Relaxed structures from a DFT study of interstitial F at the perfect screw dislocation in Ge (Fd-3m)

They can include metastable forms and reference structures, such as a clean host or a free molecule. Learned potentials proposed many of the starting structures, and made any amorphous part.

The defect in the dipole's cell (FGe576, charge -1), relaxed in r2SCAN:
577
Lattice="21.2816 -19.7002 2.0054 20.7081 19.7002 -2.014 0 0 16.0607" pbc="T T T"
Ge 30.17 10.253 -1.008
Ge 27.83 9.497 -0.77
Ge 13.868 6.901 -0.657
Ge 13.873 9.359 -0.72
Ge 25.52 6.199 -0.563
Ge 16.189 10.205 -0.58
Ge 23.175 10.288 -0.567
Ge 25.486 13.594 -0.608
Ge 18.555 6.138 -0.486
Ge 20.869 6.983 -0.478
Ge 20.857 9.444 -0.522
Ge 16.187 12.666 -0.545
Ge 23.166 12.75 -0.515
Ge 18.502 13.509 -0.47
Ge 18.589 3.681 -0.34
Ge 18.476 15.967 -0.334
Ge 20.782 16.824 -0.313
Ge 20.718 19.28 -0.057
Ge 27.91 -0.371 0.038
Ge 16.451 0.379 -0.031
Ge 40.811 0.405 0.003
Ge 14.193 -0.474 0.05
Ge 5.838 0.472 0.083
Ge 25.759 -3.662 0.414
Ge 14.118 -2.938 0.373
Ge 30.144 0.503 0.427
Ge 5.714 2.921 0.372
Ge 36.06 3.615 0.391
Ge 33.748 2.741 0.503
Ge 28.074 -2.808 0.57
Ge 8.047 3.67 0.629
Ge 11.827 -6.296 0.745
Ge 11.838 -3.876 0.667
Ge 8.046 6.15 0.733
Ge 30.462 -6.971 0.878
Ge 31.333 6.948 0.862
Ge 31.352 9.413 0.942
Ge 30.462 -9.438 0.956
Ge 10.36 9.419 1.015
Ge 9.473 -6.987 1.081
Ge 10.36 6.951 1.093
Ge 32.78 -6.181 1.244
Ge 28.989 3.798 1.187
Ge 28.984 6.233 1.197
Ge 12.699 10.186 1.244
Ge 26.672 10.302 1.287
Ge 26.671 12.766 1.348
Ge 32.78 -3.708 1.356
Ge 7.065 -2.774 1.437
Ge 12.755 2.798 1.406
Ge 15.052 6.105 1.401
Ge 17.363 9.401 1.444
Ge 24.348 9.475 1.423
Ge 22.042 6.169 1.539
Ge 17.372 6.942 1.494
Ge 24.356 7.015 1.456
Ge 19.679 10.244 1.485
Ge 19.669 12.703 1.531
Ge 15.014 13.48 1.453
Ge 21.982 13.548 1.519
Ge 4.749 -3.638 1.561
Ge 35.109 -2.945 1.597
Ge 26.709 2.924 1.595
Ge 15.073 3.644 1.552
Ge 10.756 -0.568 1.673
Ge 19.762 2.858 1.704
Ge 22.068 3.709 1.679
Ge 21.949 16.006 1.663
Ge 34.989 -0.496 1.889
Ge 26.642 0.457 1.925
Ge 17.546 -0.454 2.038
Ge 24.385 -0.397 2.002
Ge 2.291 0.441 1.986
Ge 12.973 0.369 1.965
Ge 19.847 0.403 1.986
Ge 37.304 0.371 1.99
Ge 6.975 -0.34 2.114
Ge 20.037 -16.839 2.27
Ge 22.342 -15.983 2.294
Ge 22.24 -3.699 2.307
Ge 17.597 -2.912 2.279
Ge 37.251 2.822 2.347
Ge 22.318 -13.525 2.431
Ge 19.954 -7.002 2.439
Ge 15.289 -3.758 2.382
Ge 24.545 -2.844 2.351
Ge 4.543 3.742 2.386
Ge 17.646 -12.77 2.47
Ge 24.633 -12.684 2.509
Ge 17.643 -10.308 2.524
Ge 24.633 -10.223 2.545
Ge 19.961 -9.463 2.482
Ge 15.299 -6.216 2.521
Ge 22.268 -6.157 2.451
Ge 15.324 -13.615 2.559
Ge 26.956 -6.92 2.625
Ge 10.627 -2.893 2.613
Ge 32.525 3.619 2.639
Ge 12.978 -9.507 2.729
Ge 26.95 -9.379 2.688
Ge 12.986 -7.054 2.738
Ge 29.311 -3.65 2.704
Ge 29.295 -6.123 2.822
Ge 9.201 3.007 2.763
Ge 32.533 6.092 2.788
Ge 9.104 0.597 3.047
Ge 30.096 0.56 2.992
Ge 30.171 10.257 3.008
Ge 33.985 -7.063 3.246
Ge 8.299 -6.129 3.161
Ge 30.162 2.989 3.163
Ge 11.55 6.113 3.172
Ge 8.316 -3.655 3.281
Ge 11.553 3.642 3.316
Ge 27.845 7.011 3.267
Ge 13.866 9.393 3.304
Ge 27.84 9.474 3.266
Ge 31.622 -2.891 3.379
Ge 13.874 6.928 3.367
Ge 16.191 10.212 3.436
Ge 23.17 10.28 3.446
Ge 25.481 13.584 3.395
Ge 18.547 6.13 3.527
Ge 25.522 6.198 3.459
Ge 20.862 6.977 3.534
Ge 20.853 9.436 3.491
Ge 16.182 12.671 3.471
Ge 23.164 12.74 3.497
Ge 18.496 13.516 3.547
Ge 36.284 -3.762 3.599
Ge 3.544 -2.834 3.63
Ge 16.265 2.816 3.619
Ge 25.533 3.739 3.592
Ge 38.59 -2.913 3.698
Ge 23.232 2.894 3.713
Ge 18.576 3.669 3.671
Ge 18.471 15.977 3.687
Ge 20.777 16.828 3.708
Ge 38.538 -0.454 3.939
Ge 27.956 -0.346 3.894
Ge 3.379 -0.39 3.983
Ge 21.009 -0.421 4.026
Ge 16.312 0.369 3.99
Ge 23.292 0.438 3.997
Ge 33.962 0.365 4.021
Ge 40.838 0.403 3.99
Ge 20.696 19.282 3.988
Ge 13.993 -0.492 4.099
Ge 5.638 0.46 4.065
Ge 23.52 -16.806 4.273
Ge 18.857 -16.029 4.313
Ge 18.766 -3.733 4.304
Ge 21.072 -2.877 4.282
Ge 21.144 -12.721 4.448
Ge 18.788 -6.191 4.44
Ge 25.743 -3.643 4.429
Ge 14.114 -2.941 4.387
Ge 31.752 -0.575 4.357
Ge 5.712 2.923 4.389
Ge 36.058 3.64 4.419
Ge 18.827 -13.569 4.456
Ge 25.806 -13.501 4.52
Ge 21.138 -10.26 4.492
Ge 16.473 -9.494 4.548
Ge 23.457 -9.417 4.536
Ge 16.474 -7.033 4.516
Ge 23.452 -6.955 4.485
Ge 14.154 -12.798 4.617
Ge 25.771 -6.109 4.585
Ge 11.781 -3.691 4.642
Ge 28.058 -2.781 4.554
Ge 33.737 2.798 4.554
Ge 28.128 -12.686 4.696
Ge 14.158 -10.34 4.686
Ge 28.129 -10.229 4.712
Ge 11.78 -6.172 4.745
Ge 7.992 3.859 4.685
Ge 8.001 6.279 4.764
Ge 30.467 -6.986 4.899
Ge 31.351 6.941 4.869
Ge 30.458 -9.447 4.969
Ge 10.365 9.428 5.031
Ge 31.352 9.409 4.952
Ge 9.466 -6.974 5.105
Ge 10.356 6.967 5.102
Ge 32.824 -6.301 5.237
Ge 29.034 6.143 5.227
Ge 32.831 -3.881 5.319
Ge 29.048 3.663 5.312
Ge 12.695 10.207 5.287
Ge 26.656 10.318 5.291
Ge 7.075 -2.815 5.418
Ge 15.051 6.086 5.414
Ge 24.342 9.473 5.438
Ge 26.656 12.774 5.364
Ge 12.765 2.758 5.453
Ge 17.37 6.935 5.51
Ge 24.348 7.013 5.47
Ge 17.363 9.397 5.458
Ge 19.681 10.243 5.498
Ge 19.673 12.704 5.542
Ge 15.016 13.484 5.475
Ge 21.989 13.552 5.53
Ge 4.755 -3.657 5.563
Ge 35.111 -2.94 5.607
Ge 26.713 2.922 5.603
Ge 15.082 3.62 5.572
Ge 22.033 6.172 5.552
Ge 9.074 0.55 5.688
Ge 19.751 2.859 5.717
Ge 22.055 3.713 5.692
Ge 21.961 16.013 5.674
Ge 35.186 -0.476 5.932
Ge 26.832 0.472 5.917
Ge 17.538 -0.458 6.004
Ge 6.858 -0.387 5.978
Ge 24.514 -0.385 6.016
Ge 19.82 0.403 5.974
Ge 37.444 0.375 6.008
Ge 12.857 0.324 6.129
Ge 2.288 0.44 6.054
Ge 20.044 -16.843 6.28
Ge 22.35 -15.992 6.304
Ge 22.25 -3.687 6.327
Ge 17.588 -2.912 6.285
Ge 22.324 -13.533 6.443
Ge 15.284 -3.763 6.401
Ge 24.562 -2.833 6.381
Ge 37.272 2.821 6.353
Ge 4.54 3.742 6.398
Ge 17.652 -12.757 6.49
Ge 24.639 -12.69 6.524
Ge 17.647 -10.297 6.542
Ge 19.966 -9.454 6.501
Ge 19.96 -6.994 6.459
Ge 15.299 -6.221 6.528
Ge 22.276 -6.147 6.469
Ge 15.333 -13.598 6.588
Ge 24.632 -10.231 6.559
Ge 26.951 -6.95 6.633
Ge 9.202 2.873 6.63
Ge 12.974 -9.502 6.713
Ge 26.958 -9.416 6.696
Ge 12.977 -7.041 6.702
Ge 29.272 -3.662 6.69
Ge 32.502 3.63 6.694
Ge 29.275 -6.132 6.829
Ge 10.629 -3.022 6.775
Ge 32.518 6.107 6.818
Ge 31.723 -0.619 6.977
Ge 30.17 10.25 7.019
Ge 10.728 -0.613 7.061
Ge 8.278 -6.128 7.184
Ge 31.626 -3.031 7.246
Ge 11.529 6.107 7.18
Ge 27.833 7.032 7.235
Ge 27.834 9.483 7.247
Ge 33.977 -7.037 7.308
Ge 8.277 -3.658 7.329
Ge 30.189 2.864 7.348
Ge 11.513 3.634 7.299
Ge 13.874 9.356 7.309
Ge 13.869 6.899 7.373
Ge 16.189 10.204 7.45
Ge 25.484 13.601 7.416
Ge 18.554 6.138 7.544
Ge 25.52 6.196 7.465
Ge 20.856 9.444 7.508
Ge 23.173 10.289 7.462
Ge 16.188 12.665 7.484
Ge 23.165 12.751 7.515
Ge 36.28 -3.759 7.609
Ge 3.565 -2.834 7.634
Ge 16.282 2.824 7.647
Ge 25.539 3.738 7.608
Ge 20.867 6.984 7.552
Ge 18.502 13.509 7.56
Ge 38.584 -2.91 7.722
Ge 23.23 2.896 7.715
Ge 18.586 3.68 7.692
Ge 18.478 15.967 7.696
Ge 20.783 16.824 7.717
Ge 33.855 0.32 7.889
Ge 38.532 -0.456 8.005
Ge 3.52 -0.387 8.005
Ge 20.982 -0.419 8.015
Ge 27.867 -0.378 8.046
Ge 16.452 0.379 8.001
Ge 23.281 0.438 7.965
Ge 40.813 0.406 8.032
Ge 20.719 19.28 7.973
Ge 14.194 -0.475 8.081
Ge 5.839 0.473 8.113
Ge 23.514 -16.803 8.299
Ge 18.869 -16.021 8.323
Ge 18.759 -3.726 8.316
Ge 21.065 -2.874 8.294
Ge 25.756 -3.658 8.448
Ge 14.117 -2.939 8.404
Ge 30.085 0.557 8.359
Ge 5.714 2.922 8.402
Ge 36.068 3.622 8.423
Ge 18.837 -13.564 8.468
Ge 25.808 -13.5 8.544
Ge 21.151 -12.719 8.459
Ge 21.142 -10.26 8.505
Ge 16.466 -7.031 8.533
Ge 23.453 -6.958 8.501
Ge 18.781 -6.186 8.454
Ge 33.752 2.76 8.546
Ge 14.143 -12.779 8.638
Ge 16.47 -9.491 8.566
Ge 23.459 -9.418 8.55
Ge 25.774 -6.121 8.598
Ge 28.075 -2.81 8.599
Ge 14.143 -10.31 8.701
Ge 11.838 -3.877 8.696
Ge 8.047 3.67 8.659
Ge 28.122 -12.664 8.763
Ge 28.126 -10.211 8.758
Ge 11.826 -6.297 8.774
Ge 8.046 6.15 8.763
Ge 30.463 -6.972 8.909
Ge 31.347 6.969 8.898
Ge 30.463 -9.439 8.986
Ge 10.36 9.419 9.045
Ge 31.356 9.431 8.975
Ge 9.472 -6.989 9.109
Ge 10.36 6.951 9.123
Ge 28.99 6.28 9.228
Ge 32.781 -6.176 9.267
Ge 28.993 3.859 9.29
Ge 12.7 10.185 9.27
Ge 26.669 10.31 9.298
Ge 32.779 -3.7 9.375
Ge 12.754 2.798 9.437
Ge 15.052 6.105 9.431
Ge 26.67 12.772 9.368
Ge 7.065 -2.773 9.467
Ge 17.371 6.942 9.525
Ge 24.355 7.015 9.484
Ge 17.362 9.401 9.475
Ge 24.348 9.475 9.45
Ge 19.679 10.245 9.516
Ge 15.014 13.481 9.48
Ge 21.981 13.549 9.549
Ge 4.747 -3.634 9.589
Ge 35.11 -2.94 9.623
Ge 26.713 2.925 9.618
Ge 15.072 3.644 9.583
Ge 22.04 6.17 9.567
Ge 19.668 12.703 9.562
Ge 10.756 -0.568 9.703
Ge 19.764 2.859 9.735
Ge 22.07 3.71 9.71
Ge 21.949 16.006 9.694
Ge 34.988 -0.491 9.917
Ge 24.381 -0.391 10.033
Ge 2.292 0.442 10.016
Ge 12.973 0.369 9.995
Ge 19.849 0.405 10.021
Ge 37.305 0.372 10.016
Ge 26.64 0.459 9.956
Ge 17.547 -0.453 10.071
Ge 6.975 -0.339 10.144
Ge 20.04 -16.838 10.298
Ge 22.345 -15.982 10.323
Ge 22.242 -3.695 10.338
Ge 17.598 -2.91 10.311
Ge 15.29 -3.755 10.414
Ge 24.547 -2.838 10.386
Ge 37.26 2.823 10.375
Ge 4.543 3.742 10.416
Ge 22.319 -13.524 10.461
Ge 17.652 -12.766 10.502
Ge 24.634 -12.683 10.54
Ge 19.964 -9.459 10.513
Ge 19.956 -6.999 10.47
Ge 22.271 -6.153 10.482
Ge 15.331 -13.608 10.593
Ge 17.646 -10.304 10.555
Ge 24.633 -10.222 10.575
Ge 15.301 -6.212 10.552
Ge 10.627 -2.893 10.643
Ge 26.95 -9.377 10.718
Ge 26.957 -6.918 10.656
Ge 29.318 -3.649 10.735
Ge 32.532 3.643 10.676
Ge 12.983 -9.498 10.761
Ge 12.989 -7.047 10.769
Ge 9.201 3.007 10.794
Ge 32.54 6.112 10.827
Ge 29.296 -6.123 10.851
Ge 30.105 0.626 11.006
Ge 30.174 10.268 11.042
Ge 9.104 0.597 11.077
Ge 8.299 -6.128 11.189
Ge 30.174 3.048 11.236
Ge 11.549 6.113 11.203
Ge 33.985 -7.064 11.269
Ge 8.316 -3.654 11.31
Ge 11.553 3.642 11.346
Ge 27.827 7.062 11.281
Ge 13.865 9.395 11.333
Ge 27.832 9.509 11.281
Ge 31.629 -2.885 11.395
Ge 13.874 6.93 11.397
Ge 25.482 13.582 11.422
Ge 25.521 6.204 11.487
Ge 20.854 9.437 11.52
Ge 16.19 10.213 11.466
Ge 23.171 10.281 11.475
Ge 16.181 12.672 11.501
Ge 23.164 12.74 11.526
Ge 36.283 -3.761 11.625
Ge 25.551 3.744 11.627
Ge 18.547 6.131 11.557
Ge 20.863 6.977 11.564
Ge 18.495 13.517 11.578
Ge 38.59 -2.913 11.726
Ge 3.544 -2.833 11.661
Ge 16.266 2.818 11.65
Ge 23.244 2.898 11.739
Ge 18.577 3.671 11.701
Ge 18.469 15.977 11.717
Ge 20.775 16.828 11.739
Ge 27.977 -0.327 11.91
Ge 38.539 -0.454 11.966
Ge 3.379 -0.39 12.014
Ge 16.313 0.372 12.022
Ge 23.307 0.444 12.038
Ge 33.959 0.358 12.047
Ge 40.838 0.402 12.018
Ge 20.694 19.282 12.018
Ge 13.993 -0.49 12.13
Ge 21.021 -0.416 12.06
Ge 5.638 0.46 12.096
Ge 23.52 -16.805 12.303
Ge 18.863 -16.028 12.341
Ge 18.77 -3.729 12.335
Ge 21.077 -2.872 12.314
Ge 14.115 -2.938 12.418
Ge 31.746 -0.578 12.376
Ge 5.712 2.923 12.42
Ge 36.07 3.64 12.442
Ge 18.83 -13.567 12.488
Ge 25.806 -13.501 12.55
Ge 21.147 -12.719 12.479
Ge 21.14 -10.258 12.523
Ge 16.477 -7.028 12.547
Ge 23.456 -6.951 12.516
Ge 18.792 -6.187 12.471
Ge 25.753 -3.633 12.461
Ge 14.161 -12.787 12.65
Ge 16.478 -9.488 12.579
Ge 23.459 -9.414 12.567
Ge 25.775 -6.102 12.616
Ge 28.07 -2.767 12.58
Ge 33.757 2.792 12.573
Ge 28.128 -12.686 12.726
Ge 14.164 -10.331 12.719
Ge 28.129 -10.229 12.742
Ge 11.782 -3.687 12.673
Ge 7.991 3.86 12.716
Ge 11.782 -6.166 12.776
Ge 8.001 6.28 12.794
Ge 30.468 -6.985 12.929
Ge 31.351 6.964 12.904
Ge 30.458 -9.446 12.999
Ge 31.36 9.426 12.986
Ge 9.467 -6.966 13.136
Ge 10.356 6.968 13.132
Ge 10.364 9.429 13.061
Ge 29.009 6.245 13.244
Ge 32.827 -6.306 13.26
Ge 32.835 -3.889 13.336
Ge 12.694 10.209 13.317
Ge 26.657 10.322 13.325
Ge 7.075 -2.816 13.448
Ge 29.045 3.81 13.353
Ge 15.051 6.089 13.444
Ge 26.656 12.776 13.394
Ge 12.765 2.76 13.484
Ge 17.371 6.936 13.541
Ge 24.348 7.015 13.501
Ge 17.363 9.398 13.489
Ge 24.343 9.475 13.468
Ge 19.682 10.243 13.529
Ge 15.015 13.483 13.506
Ge 4.755 -3.658 13.592
Ge 35.111 -2.943 13.634
Ge 26.744 2.955 13.639
Ge 15.082 3.622 13.602
Ge 22.035 6.173 13.581
Ge 19.673 12.704 13.572
Ge 21.99 13.552 13.56
Ge 9.074 0.55 13.719
Ge 19.756 2.861 13.745
Ge 22.062 3.714 13.72
Ge 21.96 16.012 13.704
F 29.977 1.297 13.848
Ge 17.542 -0.455 14.034
Ge 35.19 -0.48 13.956
Ge 6.857 -0.387 14.008
Ge 19.825 0.405 14.005
Ge 37.445 0.374 14.035
Ge 26.89 0.5 13.953
Ge 24.558 -0.363 14.053
Ge 2.286 0.438 14.085
Ge 12.856 0.325 14.159
Ge 20.044 -16.844 14.31
Ge 22.35 -15.993 14.335
Ge 17.591 -2.909 14.316
Ge 15.287 -3.759 14.432
Ge 22.26 -3.679 14.357
Ge 24.572 -2.817 14.412
Ge 37.272 2.818 14.383
Ge 4.539 3.741 14.429
Ge 22.324 -13.533 14.474
Ge 17.652 -12.756 14.521
Ge 19.968 -9.451 14.531
Ge 19.964 -6.991 14.489
Ge 22.281 -6.142 14.5
Ge 15.334 -13.599 14.62
Ge 24.639 -12.691 14.555
Ge 17.65 -10.296 14.573
Ge 24.632 -10.232 14.589
Ge 15.303 -6.216 14.559
Ge 12.98 -9.491 14.745
Ge 26.957 -9.417 14.725
Ge 12.982 -7.033 14.732
Ge 26.951 -6.951 14.663
Ge 29.278 -3.66 14.723
Ge 9.202 2.873 14.66
Ge 32.514 3.589 14.689
Ge 10.629 -3.021 14.807
Ge 32.502 6.074 14.843
Ge 29.274 -6.131 14.858
Ge 31.735 -0.666 15.022
Ge 10.727 -0.612 15.092
Ge 8.278 -6.126 15.216
Ge 30.211 2.711 15.221
Ge 11.529 6.108 15.21
Ge 33.976 -7.034 15.339
Ge 31.643 -3.066 15.279
Ge 11.513 3.634 15.33
Ge 27.827 7.054 15.286
Ge 8.277 -3.657 15.36
Ge 36.277 -3.76 15.639
Ge 25.538 3.74 15.64
Ge 3.566 -2.838 15.666
Ge 16.284 2.825 15.676
Ge 23.231 2.897 15.746
Ge 38.581 -2.91 15.753
Ge 33.862 0.297 15.916
Ge 38.529 -0.456 16.035
Ge 3.52 -0.39 16.036
Ge 20.99 -0.418 16.044
Ge 23.292 0.439 15.993
Ge 23.513 -16.804 16.33
Ge 18.76 -3.726 16.346
Ge 21.067 -2.874 16.323
Ge 18.868 -16.023 16.354
Ge 18.836 -13.565 16.499
Ge 21.15 -12.72 16.49
Ge 21.141 -10.262 16.536
Ge 23.453 -6.96 16.532
Ge 18.781 -6.187 16.484
Ge 25.808 -13.501 16.575
Ge 16.467 -9.495 16.595
Ge 23.458 -9.419 16.58
Ge 16.465 -7.034 16.563
Ge 25.772 -6.124 16.628
Ge 14.127 -12.791 16.666
Ge 14.139 -10.319 16.731
Ge 28.122 -12.665 16.793
Ge 28.125 -10.211 16.788
